Simulation summary

Calculations on a V_Zn⁰ center in orthorhombic ZnLa3O (Imma, no. 74) (30-atom cell, from the pure elements) with PET-OMat-S (machine-learned potential) yield a ΔE_f of 1.7 eV. With DFT-PBEsol, we obtain for a Mg_i⁰ center in trigonal Al3CuMg3Ge2 (P31m, no. 157) (27-atom cell, from the pure elements) (remark: doubtful: a label or description may not fit the structure that was computed) a ΔE_f of 2.5 eV. With MACE-MPA-0 (machine-learned potential), we obtain for a V_Sc⁰ center (site 1 of 4) in orthorhombic GaSc5Y2N8 (C222, no. 21) (32-atom cell, from the pure elements) a ΔE_f of 7.0 eV. With optB88-vdW, we obtain for an Al_Ti⁰ center in cubic Al16Ir7Ti6 (Fm-3m, no. 225) (29-atom cell, from the pure elements) (remark: doubtful: it includes the strain energy of another functional's geometry) a ΔE_f of -0.4 eV. With DFT-PBEsol, we obtain for an Ag_i⁰ center in tetragonal AgMgCa4 (P4/mmm, no. 123) (24-atom cell, from the pure elements) a ΔE_f of 0.2 eV. With PET-MAD-S 1.6 (machine-learned potential), we obtain for a V_Sc⁰ center (next to 2 C and 1 N) in rhombohedral Sc8C3N (R-3m, no. 166) (24-atom cell, from the pure elements) a ΔE_f of 3.4 eV. Calculations on a neutral N vacancy (site 6 of 7) in YSc5InN7 (Cm) (28-atom cell, from the pure elements) with DFT-HSE06 (remark: doubtful: it includes the strain energy of another functional's geometry) yield a ΔE_f of 2.5 eV. Calculations on a V_Se⁰ center (next to 2 Ir and 1 Ni) in monoclinic NiIrSe4 (C2/m, no. 12) (36-atom cell, from the pure elements) with r2SCAN+rVV10 yield a ΔE_f of 1.9 eV.